GW (G₀W₀@r2SCAN) gives CdMg2O3 (P-3m1) (start: r²SCAN) a calculated band gap of 4.40 eV. DFT (r2SCAN) gives TiFe2O5 (C2/c) a B0 of 203 GPa.